First-principles data

compound & theory & thermodynamically stable charge state with the Fermi level at mid-gap [e] \\
\hline
substitutional defect (NO)_Se in an unsupported 2H-WSe2 monolayer & r²SCAN+rVV10 & 0.00 \\
substitutional Hf on the W site with an adjacent H adatom in freestanding single-layer 2H-WS2 & r²SCAN+rVV10 & -1 \\